DFT-r2SCAN gives w-AlN:La with La at 8.33% of cation sites ((0001) growth plane, +3% biaxial strain, one quasi-random Al44La4N48 simulation cell, free of domain walls) (remark: not checked against measurements) a stress-form piezoelectric constant (e33) of 2.11 C m⁻², a stress-form piezoelectric constant (e31) of -0.40 C m⁻², a stress-form piezoelectric constant (e15) of -0.20 C m⁻² and an effective piezoelectric stress coefficient e31,f of a clamped film of -1.19 C m⁻².
transition-state theory on r2SCAN+rVV10 predicts that the reaction Si-O + HF → Si-F + H-O of one molecule with one Si-O bond in amorphous organosilicate dielectric (SiCOH) averaging 0.67 methyl groups per silicon atom (simulated as Si27C18O45H54) (scissile bond of 1.63 Å chosen to give a low-energy transition structure, attacked Si center bearing 3 O and 1 C, departing O 2-fold coordinated by Si with a bond angle of 134°) (remark: not checked against measurements; the glass is a bond-switching model; may be several orders of magnitude too high; the highest of 2 saddles; no tunnelling or back reaction) has a lg k at 25 °C (rate constant k in s⁻¹, reactant molecule already beside the bond) of -3.9 and a log10 of the number of reactions per bond per second at 25 °C when equilibrated with the gas at 1 bar of -4.3.
rev-vdW-DF2 gives CCHCHCHC/Mo(110) a q_Bader(ads) of -1.88 e, a Δφ on adsorption at 1.12 nm² per adsorbate of -0.29 eV and an ω_max of the adsorbate (harmonic) of 3049 cm-1.
DFT-r2SCAN gives the Σ3(55-7)/(-1-13)[1-10] asymmetric tilt GB in diamond cubic Si (remark: a lower structure may exist; the boundary was relaxed in a higher electronic state) a r_void,max (void center to nearest nucleus) of 3.09 Å.
DFT-HSE06 gives interstitial Ir in zinc-blende GaAs [F-43m] (net spin 1 μB at charge 0 and 0 μB at charge -1) a generalized coordinate change ΔQ, charge states 0/-1 of 5.19 amu^½ Å and a ΔR_max between charge states 0 and -1 of 0.29 Å.
optB88-vdW//r2SCAN+rVV10 predicts that the reaction Ru(PhEt)(Et-chd) → Ru(PhEt)* + Et-chd* (Ru(PhEt)(Et-chd) = (1-ethyl-1,4-cyclohexadiene)(ethylbenzene)ruthenium) at a full inhibitor layer of trimethoxy(propyl)silane (bound by Si(nPr)(OMe)3 → SiC6H15O3* + ½ H2; 1.9 per nm²) on clean Ru(0001) (supercell area of 1.57 nm²) (remark: not checked against measurements; a spectator ligand has slipped on or left its metal; the inhibitors move aside, over an unknown barrier) has a ΔEr for forming the adsorbed products from the non-interacting reactants of -0.18 eV.
r2SCAN+rVV10//rev-vdW-DF2 predicts that the surface reaction SiClF3_ads → SiF3_ads + Cl_ads on C54-type TiSi2(131) terminated by both Si and Ti atoms (axis convention a < b < c) (remark: the same calculation in rev-vdW-DF2 missed its lab check) has an Ea from the adsorbed reactant of 0.19 eV and a saddle-point energy with respect to the gaseous reactant of -0.52 eV.
DFT-PBEsol predicts that V_Mg-mediated In_Mg diffusion in MgO (path: the lowest for long-range travel, charge -1) (remark: not checked against measurements) has a diffusion barrier of 2.17 eV.
DFT (LDA) predicts that (Li, In)-codoped w-ZnO with Li on 16.7% and In on 16.7% of cation sites (0 GPa, Zn32Li8In8O48 quasirandom supercell, single configuration) (remark: not checked against measurements; the gap is narrow, which makes responses unsure) has a thickness-extensional coupling factor squared, k_t² of 21.2 %.
HSE06 on r2SCAN geometries gives an O atom (of a hydroxyl; neighbours Ga at 1.91 Å (which has 5 O), In at 2.23 Å (6 O), Zn at 2.24 Å (6 O); H at 0.994 Å; 0.99 Å from the defect) at interstitial H (charge +1; as a hydroxyl; nearest metals Ga at 2.3 Å, Zn at 2.5 Å, In at 2.6 Å, In at 2.9 Å and Ga at 2.9 Å) in a-InGaZnO (In:Ga:Zn = 1:3:6) (remark: such values missed their lab check; a learned potential made the glass) an electric quadrupole coupling constant C_Q of the O-17 nucleus of -5.41 MHz and an asymmetry parameter η of the electric field gradient tensor of 0.55.
HSE06 on r2SCAN geometries gives an O atom (neighbours Ga at 1.84 Å (which has 4 O), Zn at 1.96 Å (4 O), Zn at 2.01 Å (4 O); H at 2.17 Å; 2.17 Å from the defect) at interstitial H (charge 0; as H on metal; nearest metals Zn at 1.8 Å, Zn at 2.3 Å, Zn at 2.4 Å, Ga at 2.7 Å and Ga at 2.8 Å) in amorphous gallium zinc oxide with an atomic Ga:Zn ratio of 1:2 (remark: a learned potential made the glass; the structure isn't a minimum in HSE06; this form is never the stable one in HSE06) a one-third of the trace of the ¹⁷O hyperfine tensor of -57.0 MHz, a smallest-magnitude principal component of the oxygen-17 hyperfine interaction of -24.0 MHz, a ¹⁷O hyperfine principal value (intermediate in magnitude) of -24.0 MHz and an oxygen-17 principal hyperfine parameter A of largest magnitude of -124 MHz.
PBE0-D3(BJ)/SMD//B3LYP-D4 predicts that the aqueous cleavage of the Si-C bond of Si(OSiH3)3-CH3 (a cluster model of a low-k organosilicate) by OH⁻ with N(CH3)4⁺ (3 further explicit waters, etchant at 1 mol/L, its parts already together, associative path) (remark: this method missed its lab check) has a ΔG‡(25 °C, largest rise from reactants or any earlier minimum) of 132.9 kJ mol⁻¹ and a log₁₀(k_TST/s⁻¹) per bond (25 °C, [preassociated etchant] = 1 M) of -10.5.
transition-state theory on optB88-vdW//r2SCAN+rVV10 predicts that RuO4 adsorbed on hydroxylated monoclinic ZrO2 (-111) surface with a bridging OH density of 4.5 nm⁻² (1.33 nm² supercell, gas pressure 10 Pa) (remark: not checked against measurements; includes a rearrangement of the surface) has a log10(equilibrium coverage) of the molecularly adsorbed species at 250 °C, as a fraction of sites and with reactions neglected of -2.2.
DD-RSH-CAM gives hydrogen replacing germanium in zinc-blende Ge0.5Si0.5 [F-43m, No. 216] a charge-state transition level (0/−) referenced to the VBM of 0.29 eV and a charge-state transition level (0/−) under the CBM of 0.72 eV.
B2GP-PLYP-D3(BJ)//ωB97X-D3(BJ) predicts that the gas-phase dissociative electron attachment e⁻ + AlH(nPr) → AlH⁻ + nPr (remark: not checked against measurements) has a 0 K thermochemical limit for the reaction of 1.64 eV.
ωB97M-V//ωB97X-D3(BJ) predicts that the gas-phase abstraction WH2Cp2 + H → WHCp2 + H2 (remark: this method missed its lab check on transition metals' reaction enthalpies; strong spin-orbit coupling is left out) has a ΔH of reaction at 298 K of -128.4 kJ mol⁻¹, a ΔGr at 1 bar and 100 °C of -138.0 kJ mol⁻¹, a ΔGr at 1 bar and 200 °C of -140.4 kJ mol⁻¹, a ΔGr at 1 bar and 300 °C of -142.8 kJ mol⁻¹ and a ΔGr at 1 bar and 400 °C of -145.1 kJ mol⁻¹.